Calculated properties

epsilon-Au3In, +1.5% biaxial strain in the (001) plane | r²SCAN | density of states N(E) averaged over approximately E_F ± 0.2 eV 0.310 states/eV per atom | mean biaxial stress (tension positive) 1.409 GPa
Ba2AuIn3 [Cm, no. 8], +3% biaxial strain in the (001) plane | r2SCAN+SOC | density of states N(E) averaged over approximately E_F ± 0.2 eV 0.667 states/eV per atom | strain energy E_s 11.16 meV per atom | mean biaxial stress (tension positive) 1.843 GPa
SrLaAuGa [F-43m, no. 216] | MS-PBEl | density of states N(E) averaged over approximately E_F ± 0.2 eV 0.696 states/eV per atom | average band velocity magnitude at E_F 4.727 10⁵ m/s
β-molybdenum digermanide | rVV10 | density of states N(E) averaged over approximately E_F ± 0.2 eV 0.305 states/eV per atom | average band velocity magnitude at E_F 3.700 10⁵ m/s
HfCuNiAl [P63mc] | HSE06 | density of states N(E) averaged over approximately E_F ± 0.2 eV 0.421 states/eV per atom
Sc4GaPS2 [P2/m, no. 10] | r2SCAN+SOC | density of states N(E) averaged over approximately E_F ± 0.2 eV 0.252 states/eV per atom
CsRbWF6 [P3m1, no. 156] | r²SCAN | density of states N(E) averaged over approximately E_F ± 0.2 eV 1.553 states/eV per atom
TaRuIrAl [Pmmm, no. 47] | WC | density of states N(E) averaged over approximately E_F ± 0.2 eV 0.472 states/eV per atom | average band velocity magnitude at E_F 4.932 10⁵ m/s
NbRh [Pm-3m] | LDA | density of states N(E) averaged over approximately E_F ± 0.2 eV 1.677 states/eV per atom | average band velocity magnitude at E_F 4.139 10⁵ m/s
CuSnGe2O6 [R3, no. 146] | r2SCAN+rVV10 | density of states N(E) averaged over approximately E_F ± 0.2 eV 0.261 states/eV per atom
BaPdZn2 [R-3m], +2.4% biaxial strain in the (0001) plane | OFR2 | density of states N(E) averaged over approximately E_F ± 0.2 eV 0.556 states/eV per atom | average band velocity magnitude at E_F 5.184 10⁵ m/s | strain energy E_s 12.27 meV per atom | mean biaxial stress (tension positive) 3.420 GPa
Ti2Ge [I4/mcm, no. 140] | rev-vdW-DF2 | density of states N(E) averaged over approximately E_F ± 0.2 eV 0.545 states/eV per atom
ordered ScTe0.5S0.5 [P63/mmc, no. 194] | HSE06 | density of states N(E) averaged over approximately E_F ± 0.2 eV 0.227 states/eV per atom | Hill-averaged shear modulus G_H 52.21 GPa | Hill Young's modulus E_H 131.0 GPa | C11 137.4 GPa | C12 60.72 GPa | C13 60.66 GPa
InGa3P3Bi [R3m, no. 160] | r²SCAN | density of states N(E) averaged over approximately E_F ± 0.2 eV 0.067 states/eV per atom
bct Sn [I4/mmm] | HSE06 | density of states N(E) averaged over approximately E_F ± 0.2 eV 0.476 states/eV per atom | average band velocity magnitude at E_F 17.01 10⁵ m/s
ordered Sr0.5Ca0.5Si2 [I-4m2, no. 119] | LDA | density of states N(E) averaged over approximately E_F ± 0.2 eV 0.271 states/eV per atom